Computed values

Crystal & Space group & Method & Result \\
\hline
LaAu$_{9}$Sn$_{2}$ & R$\bar{3}$m & r²SCAN & La 5d projected DOS at the Fermi level (states/eV per La atom) 0.98; La 4f projected DOS at the Fermi level (states/eV per La atom) 0.11; Au 5d projected DOS at the Fermi level (states/eV per Au atom) 0.11; Sn 5s projected DOS at the Fermi level (states/eV per Sn atom) 0.095; Sn 5p projected DOS at the Fermi level (states/eV per Sn atom) 0.60 \\
CaAgGa$_{2}$Al & I$\bar{4}$m2 & r²SCAN & Ca 3d projected DOS at the Fermi level (states/eV per Ca atom) 0.32; Ag 4d projected DOS at the Fermi level (states/eV per Ag atom) 0.087; Ga 4s projected DOS at the Fermi level (states/eV per Ga atom) 0.026; Ga 4p projected DOS at the Fermi level (states/eV per Ga atom) 0.47; Al 3p projected DOS at the Fermi level (states/eV per Al atom) 0.24 \\
Sr$_{2}$Zn$_{3}$AlGe$_{4}$ & P$\bar{4}$m2 & r²SCAN & Sr 4d projected DOS at the Fermi level (states/eV per Sr atom) 0.11; Zn 3d projected DOS at the Fermi level (states/eV per Zn atom) 0.007; Al 3p projected DOS at the Fermi level (states/eV per Al atom) 0.12; Ge 4s projected DOS at the Fermi level (states/eV per Ge atom) 0.035; Ge 4p projected DOS at the Fermi level (states/eV per Ge atom) 0.18 \\
Pd$_{3}$Au$_{2}$B & Immm & r²SCAN & Pd 4d projected DOS at the Fermi level (states/eV per Pd atom) 0.21; Au 5d projected DOS at the Fermi level (states/eV per Au atom) 0.099; B 2p projected DOS at the Fermi level (states/eV per B atom) 0.24 \\
YbNi$_{4}$Au & F$\bar{4}$3m & r²SCAN & Yb 5d projected DOS at the Fermi level (states/eV per Yb atom) 0.48; Yb 4f projected DOS at the Fermi level (states/eV per Yb atom) 4.00; Ni 3d projected DOS at the Fermi level (states/eV per Ni atom) 1.07; Au 5d projected DOS at the Fermi level (states/eV per Au atom) 0.10 \\
TaNbPt$_{2}$ & Cmmm & r²SCAN & Ta 5d projected DOS at the Fermi level (states/eV per Ta atom) 0.60; Nb 4d projected DOS at the Fermi level (states/eV per Nb atom) 0.74; Pt 5d projected DOS at the Fermi level (states/eV per Pt atom) 0.31 \\
Sr3PdSn3 & C2/m & r²SCAN & Sr 4d projected DOS at the Fermi level (states/eV per Sr atom) 0.27; Pd 4d projected DOS at the Fermi level (states/eV per Pd atom) 0.27; Sn 5s projected DOS at the Fermi level (states/eV per Sn atom) 0.021; Sn 5p projected DOS at the Fermi level (states/eV per Sn atom) 0.38 \\
Hf2WAu & P4/mmm & r²SCAN & Hf 5d projected DOS at the Fermi level (states/eV per Hf atom) 0.66; W 5d projected DOS at the Fermi level (states/eV per W atom) 0.81; Au 5d projected DOS at the Fermi level (states/eV per Au atom) 0.13 \\
Ba$_{2}$Sr$_{2}$Pt & C2/m & r2SCAN+rVV10 & Ba 5d projected DOS at the Fermi level (states/eV per Ba atom) 0.64; Sr 4d projected DOS at the Fermi level (states/eV per Sr atom) 0.48; Pt 5d projected DOS at the Fermi level (states/eV per Pt atom) 0.044 \\
K$_{5}$Pb$_{2}$S$_{5}$ & C2/m & r2SCAN+rVV10 & Pb 6s projected DOS at the Fermi level (states/eV per Pb atom) 0.26; Pb 6p projected DOS at the Fermi level (states/eV per Pb atom) 0.019; S 3p projected DOS at the Fermi level (states/eV per S atom) 0.33 \\
CoIr$_{6}$Zn & C2/m & r²SCAN & Co 3d projected DOS at the Fermi level (states/eV per Co atom) 1.02; Ir 5d projected DOS at the Fermi level (states/eV per Ir atom) 0.62; Zn 3d projected DOS at the Fermi level (states/eV per Zn atom) 0.019 \\
Pd$_{2}$PtSe$_{6}$ & C2/m & r2SCAN+rVV10 & Pd 4d projected DOS at the Fermi level (states/eV per Pd atom) 0.078; Pt 5d projected DOS at the Fermi level (states/eV per Pt atom) 0.051; Se 4p projected DOS at the Fermi level (states/eV per Se atom) 0.13 \\
Ba$_{3}$In$_{5}$ & Cmcm & r²SCAN & Ba 5d projected DOS at the Fermi level (states/eV per Ba atom) 0.38; In 5s projected DOS at the Fermi level (states/eV per In atom) 0.022; In 5p projected DOS at the Fermi level (states/eV per In atom) 0.33 \\
La$_{2}$Ni$_{3}$ & Immm & r²SCAN & La 5d projected DOS at the Fermi level (states/eV per La atom) 0.56; La 4f projected DOS at the Fermi level (states/eV per La atom) 0.064; Ni 3d projected DOS at the Fermi level (states/eV per Ni atom) 0.31 \\
CaIn$_{2}$Sb & P4/mmm & r2SCAN+rVV10 & Ca 3d projected DOS at the Fermi level (states/eV per Ca atom) 0.26; In 5s projected DOS at the Fermi level (states/eV per In atom) 0.11; In 5p projected DOS at the Fermi level (states/eV per In atom) 0.36; Sb 5s projected DOS at the Fermi level (states/eV per Sb atom) 0.051; Sb 5p projected DOS at the Fermi level (states/eV per Sb atom) 0.29 \\
La$_{2}$Mn$_{12}$GaGe$_{11}$ & Cm & r²SCAN & La 5d projected DOS at the Fermi level (states/eV per La atom) 0.45; La 4f projected DOS at the Fermi level (states/eV per La atom) 0.057; Mn 3d projected DOS at the Fermi level (states/eV per Mn atom) 0.41; Ga 4s projected DOS at the Fermi level (states/eV per Ga atom) 0.024; Ga 4p projected DOS at the Fermi level (states/eV per Ga atom) 0.19; Ge 4s projected DOS at the Fermi level (states/eV per Ge atom) 0.027 \\
TiRhCuZn & F$\bar{4}$3m & r²SCAN & Ti 3d projected DOS at the Fermi level (states/eV per Ti atom) 1.46; Rh 4d projected DOS at the Fermi level (states/eV per Rh atom) 0.69; Cu 3d projected DOS at the Fermi level (states/eV per Cu atom) 0.23; Zn 3d projected DOS at the Fermi level (states/eV per Zn atom) 0.013 \\
PdAuAl & P$\bar{6}$2m & r²SCAN & Pd 4d projected DOS at the Fermi level (states/eV per Pd atom) 0.10; Au 5d projected DOS at the Fermi level (states/eV per Au atom) 0.048; Al 3p projected DOS at the Fermi level (states/eV per Al atom) 0.23 \\
LaYPd$_{5}$Si$_{2}$ & P4/mmm & r²SCAN & La 5d projected DOS at the Fermi level (states/eV per La atom) 0.21; La 4f projected DOS at the Fermi level (states/eV per La atom) 0.035; Y 4d projected DOS at the Fermi level (states/eV per Y atom) 0.63; Pd 4d projected DOS at the Fermi level (states/eV per Pd atom) 0.18; Si 3p projected DOS at the Fermi level (states/eV per Si atom) 0.39 \\
SmIr$_{2}$P$_{2}$ & P4/nmm & r²SCAN & Sm 5d projected DOS at the Fermi level (states/eV per Sm atom) 0.39; Ir 5d projected DOS at the Fermi level (states/eV per Ir atom) 0.27; P 3p projected DOS at the Fermi level (states/eV per P atom) 0.19 \\
SnMo$_{6}$S$_{8}$ Chevrel phase & - & r²SCAN & Sn 5s projected DOS at the Fermi level (states/eV per Sn atom) 0.081; Sn 5p projected DOS at the Fermi level (states/eV per Sn atom) 0.18; Mo 4d projected DOS at the Fermi level (states/eV per Mo atom) 1.15; S 3p projected DOS at the Fermi level (states/eV per S atom) 0.35 \\
Ag$_{3}$S$_{2}$Br$_{2}$ & C2/m & r²SCAN & Ag 4d projected DOS at the Fermi level (states/eV per Ag atom) 0.19; S 3p projected DOS at the Fermi level (states/eV per S atom) 0.52; Br 4p projected DOS at the Fermi level (states/eV per Br atom) 0.21 \\
SrCa$_{2}$LaS$_{4}$ & P2/m & r²SCAN & Sr 4d projected DOS at the Fermi level (states/eV per Sr atom) 0.28; Ca 3d projected DOS at the Fermi level (states/eV per Ca atom) 0.24; La 5d projected DOS at the Fermi level (states/eV per La atom) 0.94; La 4f projected DOS at the Fermi level (states/eV per La atom) 0.11; S 3p projected DOS at the Fermi level (states/eV per S atom) 0.035 \\
SrMgPdZn$_{2}$ & Imm2 & r²SCAN & Sr 4d projected DOS at the Fermi level (states/eV per Sr atom) 0.64; Pd 4d projected DOS at the Fermi level (states/eV per Pd atom) 0.12; Zn 3d projected DOS at the Fermi level (states/eV per Zn atom) 0.006 \\
Sr3Zn2Al3 & Cmcm & r²SCAN & Sr 4d projected DOS at the Fermi level (states/eV per Sr atom) 0.62; Zn 3d projected DOS at the Fermi level (states/eV per Zn atom) 0.010; Al 3p projected DOS at the Fermi level (states/eV per Al atom) 0.60 \\
La$_{2}$MnRh$_{2}$ & Immm & r²SCAN & La 5d projected DOS at the Fermi level (states/eV per La atom) 0.87; La 4f projected DOS at the Fermi level (states/eV per La atom) 0.078; Mn 3d projected DOS at the Fermi level (states/eV per Mn atom) 0.43; Rh 4d projected DOS at the Fermi level (states/eV per Rh atom) 0.26 \\
Sc$_{2}$Co$_{5}$GaSi$_{2}$ & P4/mbm & r²SCAN & Sc 3d projected DOS at the Fermi level (states/eV per Sc atom) 0.37; Co 3d projected DOS at the Fermi level (states/eV per Co atom) 0.45; Ga 4s projected DOS at the Fermi level (states/eV per Ga atom) 0.029; Ga 4p projected DOS at the Fermi level (states/eV per Ga atom) 0.20; Si 3p projected DOS at the Fermi level (states/eV per Si atom) 0.16 \\
LaMn$_{2}$Si$_{2}$ & I4/mmm & r²SCAN & La 5d projected DOS at the Fermi level (states/eV per La atom) 0.52; La 4f projected DOS at the Fermi level (states/eV per La atom) 0.10; Mn 3d projected DOS at the Fermi level (states/eV per Mn atom) 0.73; Si 3p projected DOS at the Fermi level (states/eV per Si atom) 0.23 \\
YNiZn$_{11}$ & C2/m & r²SCAN & Y 4d projected DOS at the Fermi level (states/eV per Y atom) 1.08; Ni 3d projected DOS at the Fermi level (states/eV per Ni atom) 0.80; Zn 3d projected DOS at the Fermi level (states/eV per Zn atom) 0.009 \\
Cu$_{2}$V$_{3}$Sb(PO$_{4}$)$_{6}$ & P1 & r2SCAN+U & Cu 3d projected DOS at the Fermi level (states/eV per Cu atom) 1.85; V 3d projected DOS at the Fermi level (states/eV per V atom) 1.31; Sb 5s projected DOS at the Fermi level (states/eV per Sb atom) 0.005; Sb 5p projected DOS at the Fermi level (states/eV per Sb atom) 0.002; P 3p projected DOS at the Fermi level (states/eV per P atom) 0.016; O 2p projected DOS at the Fermi level (states/eV per O atom) 0.085 \\
CoPt3 & P-6m2 & r²SCAN & Co 3d projected DOS at the Fermi level (states/eV per Co atom) 1.43; Pt 5d projected DOS at the Fermi level (states/eV per Pt atom) 0.74 \\
Ni$_{15}$ZnGe$_{4}$ & P4/mmm & r²SCAN & Ni 3d projected DOS at the Fermi level (states/eV per Ni atom) 0.66; Zn 3d projected DOS at the Fermi level (states/eV per Zn atom) 0.011; Ge 4s projected DOS at the Fermi level (states/eV per Ge atom) 0.017; Ge 4p projected DOS at the Fermi level (states/eV per Ge atom) 0.092 \\